DFT results

[DFT-HSE06] ordered Hf0.5Zr0.5O2 (space group Pc), pair made of a Si dopant on a Hf site and a C dopant on an O site, alloy with ordered site occupancies, energetically preferred defect structure taken separately for each charge (remark: the supercell may bias an open shell's anisotropy; its two charges lie on unlike sites or axes; not checked against measurements): thermodynamic transition level ε(+2/+1) relative to the valence band maximum at a hydrostatic volumetric strain of +1.5% = 3.343 eV, Fermi level above EV at which the stable charge state changes between +2 and +1, at -1% strain under uniaxial stress along [100] = 3.457 eV, Fermi level above EV at which the stable charge state changes between +2 and +1, at +1% strain under uniaxial stress along [100] = 3.455 eV
[LAK] Pt5CdP (space group P4/mmm), r2SCAN structure: mean Fermi velocity vF = 6.40 ×10⁵ m/s
[rev-vdW-DF2] (211) niobium trialuminide surface (space group I4/mmm), outer planes as cut: Al/Nb/Al/Al at depths of 0.0/0.4/0.8/1.3 Å, axes: 3.8 × 3.8 × 8.6 Å (remark: not checked against measurements): workfunction = 4.11 eV
[DFT-r2SCAN] IGZO (space group P2/m), pair made of interstitial F and a F dopant on an O site, 0 charge state, on the oxygen site having 2 bonds to gallium of 1.89–1.90 Å and 2 to zinc of 1.99–2.34 Å, gallium and zinc arranged in rows (remark: such values missed their lab check): initial-state O 1s BE shift vs. pristine bulk (one atom at 3.3 Å from the defect center, lower-valued of 2 distinct environments there) = -0.35 eV, initial-state O 1s core-level binding energy shift relative to the pristine crystal for an atom 3.3 Å from the defect center (higher value of 2 inequivalent site types at that distance) = 0.08 eV, initial-state O 1s core-level shift ΔEB with respect to the perfect crystal for the atom at 3.8 Å from the defect centre = 0.12 eV, initial-state O 1s core-level shift ΔEB with respect to the perfect crystal for the atom at 4.0 Å from the defect centre = 0.24 eV, initial-state O 1s core-level shift ΔEB with respect to the perfect crystal for the atom at 5.0 Å from the defect centre = -0.33 eV, initial-state O 1s core-level shift ΔEB with respect to the perfect crystal for the atom at 5.4 Å from the defect centre = -0.37 eV
[rev-vdW-DF2] cyclo[CH2CH2CH2CH2CH2] adsorbed on Al/Sc-terminated Al3Sc(111) (remark: this method missed its lab check on binding energies): ΔG_ads (harmonic approximation, 200 °C, 10 Pa) = 0.73 eV, ΔG_ads (harmonic approximation, 300 °C, 10 Pa) = 0.96 eV, ΔG_ads (harmonic approximation, 400 °C, 10 Pa) = 1.20 eV
[DFT-r2SCAN] amorphous In-Ga-Zn oxide (In:Ga:Zn = 2:3:1), O atom (bonded to 2 Ga and 1 Zn; 3.34 Å from the defect) at an O vacancy holding one H (charge +1; as H on metal; the missing O was bonded to 1 In, 2 Ga and 1 Zn; nearest metals Ga at 2.0 Å, Ga at 2.2 Å, Zn at 2.2 Å, In at 2.6 Å and Ga at 2.9 Å) (remark: such values missed their lab check; a learned potential made the glass; includes a lasting rearrangement of the glass): ¹⁷O quadrupolar coupling constant C_Q = 4.98 MHz, electric field gradient asymmetry parameter = 0.68
[scalar-relativistic r²SCAN] isolated Mo⁰–Pt⁰ atom pair, lowest electronic state found, classical scattering, repulsive part of the potential, vs. center-of-mass energy (remark: not checked against measurements): cross section for momentum transfer at an energy of 100 eV = 4.96 Å², cross section for momentum transfer at an energy of 300 eV = 3.35 Å², cross section for momentum transfer at an energy of 1000 eV = 1.99 Å², cross section for momentum transfer at an energy of 3000 eV = 1.12 Å²
[RPBE//r²SCAN+rVV10] clean m-HfO2(-111), reaction Hf* + TiCl4(g) → [1 Ti in Hf's place]* + HfCl4(g) at a top Hf atom (originally bonded to 6 O), 1.31 nm² slab cell (remark: not checked against measurements): energy change of the conversion reaction = 0.41 eV
[ωB97X-D3(BJ)] gaseous SnMe3(OPh)⁻, doublet, anion of: trimethyl(phenoxo)tin: zero point energy (ZPE) = 5.433 eV
[ωB97M-V//ωB97X-D3(BJ)] loss of NH3 from gas-phase HfCl2(NH3)⁺ to form HfCl2⁺ (remark: not checked against measurements): 0 K dissociation energy = 2.58 eV
[r²SCAN molecular dynamics] pristine ruthenium (0001) surface, one impact of a neutral 5 eV H atom, perpendicular incidence, nominal impact point 0.1 Å from the topmost Ru, incidence axis 0.10 Å from Ru in the top layer and 1.48 Å from Ru 2.0 Å below that layer, Ts = 0 K, depth zero at the host's topmost atom and increasing into the bulk (remark: one trajectory, not a mean; leaves out the loss to the electrons, which may be larger): projectile depth after 0.3 fs = -2.81 Å, projectile depth after 2.2 fs = -2.17 Å, projectile depth after 3.9 fs = -1.54 Å, projectile depth after 5.8 fs = -1.01 Å, projectile depth after 6.7 fs = -1.11 Å, projectile depth after 8.5 fs = -1.75 Å
[CCSD(T)//PBE0-D3(BJ)] gas-phase reaction BiCl3 → BiCl2 + Cl (remark: not checked against measurements): bond strength as the dissociation enthalpy at T = 298 K = 291.1 kJ/mol
[r²SCAN + Kubo-Greenwood on PBEsol geometries] structurally amorphous Ru80C20, melt-quenched, static structure (remark: this method missed its lab check on glasses; not fully relaxed; a learned potential made the glass): residual resistivity = 98.2 μΩ cm
[DFT-r2SCAN] the intrinsic stacking fault on (111) in a random zinc-blende Zn0.75Cd0.25Se alloy, without segregation: expansion perpendicular to the fault plane = 0.016 Å
[r²SCAN+rVV10] a-Al2O3 slab with 7.2 surface OH per nm², reaction C2H5O* + H2 → C2H6O + H* at a full inhibitor layer of iodoethane (bound by EtI + H* → C2H5* + HI; 4.5 per nm²), in-plane cell area 1.11 nm² (remark: this method missed its lab check on layers' densities and losses; one patch of a glass that a learned potential made; the slab has a lower form): ΔEr for forming the adsorbed products from the non-interacting reactants = 1.49 eV, overall reaction energy, separated reactants to separated products = 2.14 eV, energy of desorption of the volatile product = 0.65 eV
[r²SCAN+rVV10] Cu on Se's site in free-standing monolayer 2H-MoSe2 (remark: such values missed their lab check): donor level (+1/0) above Ev = 0.38 eV, donor level (+1/0) below Ec = 1.19 eV, ε(+1/0) − E_vac = -5.20 eV, acceptor level (0/−1) above Ev = 1.24 eV, acceptor level (0/−1) below Ec = 0.33 eV, ε(0/-1) − E_vac = -4.34 eV
[DFT (LDA)] Sc-doped rutile TiO2 with 2 Sc replacing Ti and 1 O vacancy per 8 formula units, single-domain (001) film held at -2% biaxial strain, 0 K, fixed cell, most favorable configuration found, Imm2 (No. 44), ideal rutile coordinate system with a ≤ b (remark: the same calculation in r2SCAN+rVV10 missed its lab check; undoped rutile TiO2 comes out much too soft): ΔD/(ε0 ΔE) normal to the film between E = ±1 MV/cm = 41.0, field-induced polarization perpendicular to the film at 1 MV/cm = 3.54 μC/cm², energy stored per unit volume at a through-thickness field of 1 MV/cm = 1.76 J/cm³
[RPBE on r²SCAN geometries] copper (space group Fm-3m), Cu vacancy at the coherent (111) twin boundary (remark: not checked against measurements): segregation energy at the site closest to the fault plane (negative = bound) = 0.001 eV
[DD-r²SCAN] Si2N2O (space group Cmc21), Cr on Si's site, in its lowest form at each charge (remark: the supercell may bias an open shell's anisotropy; not checked against measurements): lowest principal value of the defect elastic dipole, q = -2, Fermi energy at the valence-band maximum (expansion positive) = 10.2 eV, elastic dipole P_mid (intermediate eigenvalue, positive for outward expansion of the crystal), charge -2, EF = VBM = 13.1 eV, maximum principal elastic dipole, charge -2, EF − E_VBM = 0 (positive for expansion) = 23.3 eV
[DFT-HSE06] wurtzite ZnO with 16.7% Na and 16.7% Ga on the cation sublattice, fully relaxed Zn32Na8Ga8O48 supercell, one special quasi-random structure (remark: not checked against measurements): static dielectric tensor component ε11 = ε22 at constant strain (3 ∥ c) = 8.55, ε33^S (static) = 8.98
[transition-state theory on r²SCAN+rVV10] amorphous Ta2O5 with 4.7 OH per nm², reaction O-H* + RuCpEt(CO)2 → O-RuEt(CO)2* + CpH (RuCpEt(CO)2 = dicarbonyl(cyclopentadienyl)(ethyl)ruthenium), 1.27 nm² cell, gas at 10 Pa (remark: this method missed its lab check on sticking probabilities; one patch of a glass that a learned potential made; the slab has a lower form; with estimated vibrations): lg(r_net / s⁻¹) per site, competing pathways excluded, T = 150 °C = -8.1, lg(r_net / s⁻¹) per site, competing pathways excluded, T = 250 °C = -6.3, lg(r_net / s⁻¹) per site, competing pathways excluded, T = 350 °C = -5.0, lg(r_net / s⁻¹) per site, competing pathways excluded, T = 450 °C = -4.2
[DFT-r2SCAN] Si adatom on the Ni/Si-terminated (010) surface of MnP-type NiSi, ideal, unreconstructed surface (remark: not checked against measurements; its lowest form is Si on Ni's site plus Ni adatom; this ideal face wouldn't be stable in equilibrium): Vineyard prefactor for hopping along [100] = 1.3 THz, unstable-mode frequency at the saddle point, [100] hop (magnitude) = 2.0 THz
[ωB97M-V//r²SCAN+rVV10] GaF3 (01-12) facet at its site of sixfold coordination, reaction Ga* + 3 F* + Sn(acac)2(g) → Ga vacancy + GaF2(acac)(g) + SnF(acac)(g) at a top Ga atom (originally bonded to 6 F), 2.01 nm² slab cell (remark: r2SCAN+rVV10 missed its lab check on which materials etch): net reaction energy per atom removed = 3.13 eV
[HSE06 (relaxed in HSE06)] substitutional N on the O site in amorphous In-Zn-O (In:Zn = 1:2), O site originally coordinated by Zn (1.88 Å) and two In (2.03 and 2.05 Å) (remark: a learned potential made the glass; not checked against measurements, and a related check on crystals missed; one site in one model): reaction energy for filling the oxygen vacancy with ½N2 (charge state 0 → -1, Fermi level at the CBM, negative if favorable) = 1.02 eV, reaction energy for filling the oxygen vacancy with ½N2 (charge state +2 → -1, Fermi level at the CBM, negative if favorable) = -0.12 eV